Computed values

compound	space group	functional	remark	formation energy from the elements [eV per atom]
In4Sn4SbP3	P-43m	HSE06 hybrid DFT	doubtful: it includes the strain energy of another functional's geometry	0.42